{"formula": "reaction Ir(CH2CHCHCH2)(Cp)* → Ir(CH2CHCHCH2)* + (Cp)* on Ir(111) precovered with 5.6 NH per nm²", "case": "1.61 nm² of surface per periodic cell", "xc": "r2SCAN+rVV10//rev-vdW-DF2", "remark": "the same calculation in rev-vdW-DF2 missed its lab check on clean surfaces' barriers; the layer has a lower arrangement that the search missed; counts from the reactant's rearranged layer; the top may be too high, as its layer is in a higher form than the reactant's; the search may have missed a lower arrangement of the layer; DFT didn't follow the whole path; it binds differently on the clean surface; the clean surface's value is doubtful", "energy of the transition state less that on the clean surface, both relative to the gas [eV]": 1.97}
{"formula": "MoBr4* → MoBr3* + Br* on Si-terminated tetragonal MoSi2(112) with 16.9 preadsorbed Si atoms/nm²", "case": "1.24 nm² of surface per periodic cell", "xc": "r2SCAN+rVV10//rev-vdW-DF2", "remark": "the same calculation in rev-vdW-DF2 missed its lab check on clean surfaces' barriers; the layer has a lower arrangement that the search missed; the saddle has no imaginary mode on a rigid slab; the surface itself rearranges; counts from the reactant's rearranged layer; the clean surface's value is doubtful", "energy of the transition state less that on the clean surface, both relative to the gas [eV]": -0.04}
{"formula": "reaction MoCp(CO)2(NO)* → MoCp(CO)2* + NO* on Mo(321) precovered with 10.8 NH per nm²", "case": "1.67 nm² of surface per periodic cell", "xc": "r2SCAN+rVV10//rev-vdW-DF2", "remark": "the same calculation in rev-vdW-DF2 missed its lab check on clean surfaces' barriers; the barrier may be far too high, as the path may not begin at the reactant's lowest pose; only an estimate, as no saddle converged; it binds differently on the clean surface; the clean surface's value is doubtful", "energy of the transition state less that on the clean surface, both relative to the gas [eV]": 4.85}
{"formula": "HCOOH* → HCOO* + H* on Rh(111) at an hfac precoverage of 1.3 nm⁻²", "case": "1.57 nm² cell, hfac: hexafluoroacetylacetonate", "xc": "r2SCAN+rVV10//rev-vdW-DF2", "remark": "the same calculation in rev-vdW-DF2 missed its lab check on clean surfaces' barriers; the slab's lower magnetic state isn't used; the clean surface's value is doubtful; the clean surface's cell may differ in width", "energy of the transition state less that on the clean surface, both relative to the gas [eV]": -0.12}
{"formula": "step CH3CH2OH* → CH2CH2OH* + H* on DMBD-precovered Ru(0001) (1.3 DMBD/nm²)", "case": "1.59 nm² cell, dmbd: 2,3-dimethylbutadiene", "xc": "rev-vdW-DF2", "remark": "this method missed its lab check on clean surfaces' barriers; the clean surface's cell may differ in width", "energy of the transition state less that on the clean surface, both relative to the gas [eV]": 0.17}
{"formula": "the reaction SiCl4* → SiCl3* + Cl* on Si-terminated tetragonal WSi2(112) precovered with 4.8 CH3 per nm²", "case": "1.24 nm² cell", "xc": "RPBE//rev-vdW-DF2", "remark": "only an estimate, as no saddle converged; the clean surface's value is doubtful; it binds differently on the clean surface", "energy of the transition state less that on the clean surface, both relative to the gas [eV]": 1.47}
{"formula": "the reaction Cu(hfac)(vtms)* → Cu(hfac)* + vtms* on Al-terminated θ-CuAl2(001) precovered with 1.6 CH3CH(CH2)CH3 per nm²", "case": "1.83 nm² cell, hfac: hexafluoroacetylacetonate, vtms: vinyltrimethylsilane, SiC5H12", "xc": "r2SCAN+rVV10//rev-vdW-DF2", "remark": "the same calculation in rev-vdW-DF2 missed its lab check on clean surfaces' barriers; the layer has a lower arrangement that the search missed; the barrier may be too high, as the path starts above the reactants' lowest state; the saddle has no imaginary mode on a rigid slab; the layer rearranges into a lower form than its reference; the clean surface's value is doubtful", "energy of the transition state less that on the clean surface, both relative to the gas [eV]": -0.31}
{"formula": "adsorbed Ta(CH3)3Cl2 reacting with adsorbed Al to give adsorbed Ta(CH3)3Cl plus adsorbed AlCl on the Al-terminated (110) surface of Al3Ta precovered with 17.2 Al per nm²", "case": "1.4 nm² of surface per periodic cell", "xc": "RPBE//rev-vdW-DF2", "remark": "a lower path, on which other bonds change too, may exist; the clean surface's value is doubtful; it binds differently on the clean surface", "energy of the transition state less that on the clean surface, both relative to the gas [eV]": 0.82}
{"formula": "reaction Co(iPr-dad)2* → Co(CH3CH(CH3)NCHCNCH(CH3)CH3)(iPr-dad)* + H* on Si-terminated CoSi2(111) precovered with 16.1 Si per nm²", "case": "1.49 nm² cell, iPr-dad: 1,4-diisopropyl-1,4-diazabutadiene", "xc": "r2SCAN+rVV10//rev-vdW-DF2", "remark": "the same calculation in rev-vdW-DF2 missed its lab check on clean surfaces' barriers; the barrier may be too high, as the path starts above the reactants' lowest state; it binds differently on the clean surface", "energy of the transition state less that on the clean surface, both relative to the gas [eV]": 0.22}
{"formula": "reaction OH* → H* + O* on Ni-terminated δ-Ni2Si(100) (axes b < a < c) precovered with 13.4 Si per nm²", "case": "1.05 nm² of surface per periodic cell", "xc": "RPBE//rev-vdW-DF2", "remark": "the barrier may be too high, as the path starts above the reactants' lowest state", "energy of the transition state less that on the clean surface, both relative to the gas [eV]": -1.05}
{"formula": "the reaction AlCl* → Al* + Cl* on Al/Rh-terminated RhAl(110) precovered with 5.9 Cl per nm²", "case": "1.01 nm² cell", "xc": "RPBE//rev-vdW-DF2", "remark": "only an estimate, as no saddle converged; the top lies below the separated reactants or products", "energy of the transition state less that on the clean surface, both relative to the gas [eV]": 1.28}
{"formula": "reaction Mo(C6H6)* → Mo(cyclo[CCHCHCHCHCH])* + H* on Si-terminated Mo3Si(110) precovered with 17.7 Si per nm²", "case": "1.35 nm² of surface per periodic cell", "xc": "optB88-vdW//rev-vdW-DF2", "remark": "the same calculation in rev-vdW-DF2 missed its lab check on clean surfaces' barriers; the barrier may be far too high, as the path may not begin at the reactant's lowest pose; the surface itself rearranges; the search may have missed a lower arrangement of the layer; the barrier may be too low, as DFT didn't follow the whole path; it binds differently on the clean surface", "energy of the transition state less that on the clean surface, both relative to the gas [eV]": -0.11}